{"compound": "intermetallic Mg₁₄AlSn", "space_group": "P6̄m2, No. 187", "method": "r²SCAN, for its lowest face", "E_surf [J m⁻²]": 0.51, "WF [eV]": 3.66}
{"compound": "CuAu₂SbO₄", "space_group": "P1, No. 1", "method": "r2SCAN meta-GGA", "total magnetic moment per atom [Bohr magnetons per atom]": 0.00}
{"compound": "intermetallic Y₃Pt₅", "space_group": "P6̄2m, No. 189", "method": "r2SCAN meta-GGA", "total magnetic moment per atom [Bohr magnetons per atom]": 0.00}
{"compound": "A15-type V₃Ge", "method": "r2SCAN meta-GGA", "remark": "the magnetic order is undecided", "total magnetic moment per atom [Bohr magnetons per atom]": 0.12}
{"compound": "GaGe", "space_group": "F-43m", "method": "r2SCAN meta-GGA", "total magnetic moment per atom [Bohr magnetons per atom]": 0.00}
{"compound": "intermetallic Rh₆CuGa₅", "space_group": "Cmmm, No. 65", "system": "(110) facet", "method": "r2SCAN meta-GGA", "surface energy σ [J m⁻²]": 1.97}
{"compound": "Ag₂SnTe₃ (silver tin telluride)", "space_group": "Cc, No. 9", "method": "r²SCAN+rVV10", "compression modulus [GPa]": 43}
{"compound": "CsCl-type IrAl", "system": "(110) facet", "method": "r²SCAN+rVV10", "surface energy σ [J m⁻²]": 2.27}